First-principles data

Crystal, Space group, Method, Result
orthorhombic CaZnZr2N4, Cmcm, DFT (r2SCAN), r2SCAN-calculated gap in the absence of spin-orbit effects 0.87 eV
monoclinic Rb2PdPu3O12, C2/m, DFT (r2SCAN), density of states at the Fermi level with spin-orbit coupling 0.06 per eV per atom
triclinic Ag2CoAlF7, P-1, r2SCAN+U, mean atoms-in-molecules (AIM) basin volume for Ag 19.2 Å3; mean atoms-in-molecules (AIM) basin volume for Co 9.0 Å3; mean atoms-in-molecules (AIM) basin volume for Al 3.0 Å3; mean atoms-in-molecules (AIM) basin volume for F 12.7 Å3
tetragonal K3Ge2I7, I4/mmm, r2SCAN+rVV10, atomic volume 40.9 Å³/atom
monoclinic LiAu4Al, C2/m, DFT (r2SCAN), atomic volume 16.0 Å³/atom
cubic SnSe2, Fd-3m, r2SCAN+rVV10, stiffness coefficient c11 63.3 GPa; stiffness coefficient c12 28.5 GPa; stiffness coefficient c44 32.3 GPa
orthorhombic SrSi6N8, Imm2, DFT (r2SCAN), electron effective mass m_e* along the b direction 0.97 m_e; effective mass of electrons along the crystallographic a axis 1.2 m_e; effective electron mass in the c direction 3.7 m_e
tetragonal ordered PbHf0.5Ti0.5O3, I4mm, DFT (r2SCAN), E_hull 26 meV/atom; E_coh per atom 6.01 eV/atom; calculated density 9.15 g/cm3; heat of formation with spin-orbit effects included -2.570 eV/atom
tetragonal SmRu2Si2, I4/mmm, DFT (r2SCAN), Fermi-level DOS projected onto Sm 5d orbitals (per eV per Sm atom) 0.55; Fermi-level DOS projected onto Ru 4d orbitals (per eV per Ru atom) 0.47; Fermi-level DOS projected onto Si 3p orbitals (per eV per Si atom) 0.18
tetragonal CaMn4In8, I4/mmm, DFT (r2SCAN), magnetization 0.62 T; degree of spin polarisation at the Fermi energy -32 %
YMg9Ag3, C2/m, DFT (r2SCAN), mean net atomic charge of Y from Bader analysis 1.38 e; mean net atomic charge of Mg from Bader analysis 1.04 e; mean net atomic charge of Ag from Bader analysis -3.58 e
HfRh2Cu, Fm-3m, DFT (r2SCAN), unscreened plasma frequency 4.54 eV; root-mean-square Fermi velocity 4.15 ×10⁵ m/s; ρ·λ 10.5 ×10⁻¹⁶ Ω m²
tetragonal ordered Zr0.5Ti2.5Mn2, P4/mmm, DFT (r2SCAN), shortest Ti–Mn distance 2.55 angstrom; nearest-neighbour spacing d(Zr–Zr) 3.02 angstrom
orthorhombic YbFeB4, Pbam, DFT (r2SCAN), density of states at the Fermi level with spin-orbit coupling 0.55 per eV per atom
rhombohedral Ba14Sn3As12, R3, r2SCAN+rVV10, hole effective mass m_h* in the (001) plane 14 m_e; hole effective mass along the c axis 10 m_e
monoclinic PdPt2B2, Cc, DFT (r2SCAN), Fermi-level density of states 0.14 per eV per atom